DFT results

compound, method, remark, result
P6_3/mmc Mo2GaC(0001) on Cmc2_1 Si2N2O(110), r²SCAN+rVV10 with HSE06 band edges, this method failed a lab check: a barrier's change between two metals on one substrate, electron Schottky barrier 3.75 eV; hole Schottky barrier 2.90 eV
P6_3/mmc Ti(10-11)/P4/mmm FePt(101) interface, r²SCAN+rVV10, -, shortest distance across the interface 2.34 Å
Fddd Ag2SeO4(001)/P-3m1 PtS2(0001) interface, r²SCAN+rVV10, -, work of separation W_sep 0.519 J/m²; shortest distance across the interface 2.68 Å; interface dipole Δ 0.795 eV
F-43m CdS(110) on C2/c Al2Ge2O7(110), r²SCAN+rVV10 with HSE06 band edges, -, hole barrier from CdS into Al2Ge2O7 1.70 eV; electron barrier from Al2Ge2O7 into CdS -1.85 eV
Sr-terminated SrSnO3(010) covered by Pd(111), r²SCAN+rVV10 with HSE06 band edges, -, electron Schottky barrier 1.08 eV
"Fm-3m PbS(110) on Fd-3m Ge(100), fit 4", r²SCAN+rVV10, -, shortest distance across the interface 2.44 Å; interface dipole Δ -0.402 eV
Fm-3m TaN(100)/P6_3/mmc Ru(10-10) interface, r²SCAN+rVV10, -, work of separation W_sep 4.19 J/m²; shortest distance across the interface 2.35 Å; CPD -1.86 eV
P6_3/mmc Ta2AlC(0001)/P6_3/mmc Cd(0001) interface, r²SCAN+rVV10, -, work of separation W_sep 3.31 J/m²; shortest distance across the interface 3.02 Å; CPD 1.27 eV